* As2 Ga1 In1, As knock-on, ZB with CuAu ordering, 2 Ga + 2 In nearest neighbours, 144-atom cell, 0 K, PKA direction [0.53 -1 -0.79], 57° off the nearest-neighbour bond, straight-line miss distance 1.5 Å at the In atom 4.7 Å ahead, single run at 11.9 eV: r2SCAN molecular dynamics time of maximum potential energy 158.4 fs, PKA displacement at the potential energy maximum 4.54 Å, shortest As-As interatomic distance in the supercell during the trajectory 2.14 Å, As–Ga distance of closest approach in the simulation cell 2.25 Å, As–In distance of closest approach in the simulation cell 2.28 Å, shortest Ga-Ga interatomic distance in the supercell during the trajectory 3.54 Å
* the gas-phase dissociation MgPhCl⁺ (rearranged) → MgCl + Ph⁺: ωB97M-V//ωB97X-D3(BJ) (remark: not checked against measurements) energy of dissociation at 0 K 2.95 eV
* amorphous GaZnO_x (Ga/Zn = 2/1), O atom (neighbours Ga at 1.80 Å (which has 4 O), Ga at 1.89 Å (3 O), Zn at 1.93 Å (4 O); 2.68 Å from the defect) at interstitial H (charge -1; as H on metal; nearest metals Ga at 1.6 Å, Ga at 3.3 Å, Ga at 3.4 Å, Ga at 3.5 Å and Ga at 3.5 Å): HSE06 ΔSCF on r2SCAN geometries (remark: not checked against measurements; a learned potential made the glass; usually not the lowest form at this charge; without the cell's charged background, about 0.2 eV higher per unit of positive charge) O 1s XPS binding energy shift vs. the mean over O atoms in the defect-free film 0.08 eV
* the reaction HCOOH* → HCO* + OH* on Ru(10-15) precovered with 1.2 dmpd per nm², 1.69 nm² cell, dmpd: 2,4-dimethylpentadienyl: harmonic transition-state theory on r2SCAN+rVV10//rev-vdW-DF2 (remark: the same calculation in rev-vdW-DF2 missed its lab check on clean surfaces' barriers; any barrier to entering the layer is left out) common logarithm of the reaction probability per surface collision from the gas phase at 300 °C, layer blocking not included 0.0
* surface reaction HCOOH* → HCO* + OH* on Rh(111) precovered with 1.9 (EtCp)/nm², slab cell with a surface area of 1.57 nm²: harmonic transition-state theory on r2SCAN+rVV10//rev-vdW-DF2 (remark: the same calculation in rev-vdW-DF2 missed its lab check on clean surfaces' barriers; the slab's lower magnetic state isn't used) log10 of the forward rate constant in s⁻¹ at 200 °C 8.7, log10 of the forward rate constant in s⁻¹ at 300 °C 9.3, log10 of the forward rate constant in s⁻¹ at 400 °C 9.8, log10 of the reverse rate constant in s⁻¹ at 300 °C, per site at unit coverages 6.1
* monoclinic Ga2O3, Mo_{Ga}, charge +2, spin 1/2, on the Ga site with 6 O at a mean 2.00 Å, about Cs symmetry, nucleus: Ga with 6 O at 1.91 to 2.11 Å, 3.14 Å from the atom with the most spin, mean of 2 alike: HSE06 (remark: the isotropic part lacks core polarization) principal value of A(⁶⁹Ga) closest to zero 124 MHz, intermediate-magnitude principal value of the ⁶⁹Ga hyperfine tensor 124 MHz, ⁶⁹Ga principal hyperfine coupling constant (largest in magnitude) 135 MHz
* N at the Σ17 (530)[001] symmetric tilt grain boundary in bcc W, interstitial, 3.42 solute atoms per nm²: r2SCAN + Landauer transport (remark: this method missed its lab check on pure metals' clean boundaries; the solute changed the boundary's structure; the functionals differ widely on the added resistance; may not be converged) solute contribution to the specific grain boundary resistance -0.020 fΩ m², resistance-area product 1.52 fΩ m², R̄ 56.2 %, areal Landauer conductance 0.3686 ×10¹⁵ S/m²
* Si(100)-(2×1), with one H on each dimer atom, etch step H2O2(g) → H2O (near the surface, with no covalent bond to it) + O (on the site's neighbour Si and the site's own Si), with the surface's Si-Si (the named bond) parted (the first reaction of H2O2 near the Si-Si back bond of (*Si)2(*SiH)Si(OH)), 1.18 nm² cell: transition-state theory on rev-vdW-DF2//r2SCAN+rVV10 (remark: r2SCAN+rVV10 missed its lab check on barriers; a lower path may exist; another bond may react more easily) log10(r/s⁻¹) for barrier crossing per vacant site from the gas at 1 Torr and 25 °C -1.6, log10(r/s⁻¹) for barrier crossing per vacant site from the gas at 1 Torr and 250 °C -0.2, log10(r/s⁻¹) for barrier crossing per vacant site from the gas at 1 Torr and 600 °C 0.7, decadic logarithm of the barrier-crossing rate constant in s⁻¹ from the adsorbed state at 25 °C 2.3, decadic logarithm of the barrier-crossing rate constant in s⁻¹ from the adsorbed state at 250 °C 6.6, decadic logarithm of the barrier-crossing rate constant in s⁻¹ from the adsorbed state at 600 °C 9.0
* InGaZnO4 (amorphous), H atom (neighbours Zn at 1.69 Å (which has 4 O), In at 1.83 Å (5 O); nearest O at 2.58 and 2.60 Å) at an O vacancy holding one H (charge -1; as H on metal; the missing O was bonded to 3 In and 1 Zn; nearest metals In at 2.1 Å, In at 2.1 Å, In at 2.4 Å, Zn at 2.4 Å and Zn at 3.0 Å): r2SCAN (remark: such values missed their lab check, which had only other elements; a learned potential made the glass; it may ionize in a larger cell; metals trap two of the electrons, and in HSE06 such forms are almost never as stable as charge +1) electric quadrupole coupling constant C_Q of the ²H nucleus 0.048 MHz, EFG tensor asymmetry 0.74
* bare NiSi (010) substrate (Pnma axes, b < a, c), surface Ni atom (bonded to 4 Si, and to I and Ti of the adsorbate; 0.2 Å above the adsorbate-free surface's top heavy atom) beside intact adsorbed TiI4, adsorbate coverage of 0.89 per nm²: PBEsol ΔSCF on r2SCAN+rVV10 geometries (remark: its lab check passed, but had no case like this; the thin slab distorts; the surface is metastable, as it has a lower form; partly dissociated, with a bond stretched by over 18%; at best metastable, as a reacted form is lower) nickel 2p3/2 core-electron binding energy shift (ΔCEBE) from the same level in the substrate -0.60 eV
* interstitial hydrogen near the interfaces of a ZrO2/SiO2 bilayer dielectric on Si(001), 1.3 Å into the amorphous SiO2 from interface 1, the upper (001) face of Si against SiO2, bonded to 1 O at charge +1, bonded to 1 Si at charge -1: TASK (remark: one site in one model; shallow levels aren't counted; its rebonding leaves an atom further out short of a bond; its depth differs with its charge) thermodynamically stable charge state with the Fermi level at the Si valence band maximum 0.00 e, q at E_F = E_CBM of Si -1 e
* gaseous SO2I2, name: diiododioxosulfur: G0W0@ωB97X-D3(BJ)//ωB97X-D3(BJ) binding energy of occupied level 1 counted down from the HOMO, degenerate levels counted once 10.3 eV, binding energy of occupied level 2 counted down from the HOMO, degenerate levels counted once 10.5 eV, binding energy of occupied level 3 counted down from the HOMO, degenerate levels counted once 10.7 eV, binding energy of occupied level 4 counted down from the HOMO, degenerate levels counted once 11.2 eV, binding energy of occupied level 5 counted down from the HOMO, degenerate levels counted once 11.4 eV, binding energy of occupied level 6 counted down from the HOMO, degenerate levels counted once 13.0 eV